{"compound": "HfRh3Al2", "space_group": "P4/mmm", "method": "r2SCAN", "N(EF) including spin-orbit coupling [per eV per atom]": 0.34, "cohesive energy Ec including the spin-orbit interaction [eV/atom]": 5.89}
{"compound": "ZnInGaTe4", "space_group": "I-4", "method": "r2SCAN+rVV10", "bulk modulus [GPa]": 35}
{"compound": "KCuPO4", "space_group": "P2_1", "method": "r2SCAN+U", "formation energy [eV/atom]": -2.09}
{"compound": "Zr6Co23", "space_group": "Fm-3m", "method": "r2SCAN", "ε2^inter(0.5 eV)": 108, "ε2^inter(0.75 eV)": 62, "ε2^inter(1 eV)": 64, "ε2^inter(1.25 eV)": 51, "ε2^inter(1.5 eV)": 34, "ε2^inter(2 eV)": 26}
{"compound": "Rh5GeSi2", "space_group": "Pbam", "method": "r2SCAN", "average QTAIM atomic volume of Rh [Å3]": 15.5, "average QTAIM atomic volume of Ge [Å3]": 11.4, "average QTAIM atomic volume of Si [Å3]": 10.0}
{"compound": "CaMg9Rh2", "space_group": "I4_1/amd", "method": "r2SCAN", "Rh 4d electron count per atom (filled states)": 9.0, "normalized first moment of the occupied Rh 4d projected density of states about EF [eV]": -2.08}
{"compound": "ScIr3B2", "space_group": "P6/mmm", "method": "r2SCAN", "formation energy [eV/atom]": -0.69}
{"compound": "Mn3NpO6F2", "space_group": "C2/m", "method": "r2SCAN+U", "mean net atomic charge of Mn from Bader analysis [e]": 1.80, "mean net atomic charge of Np from Bader analysis [e]": 2.78, "mean net atomic charge of O from Bader analysis [e]": -1.09, "mean net atomic charge of F from Bader analysis [e]": -0.82}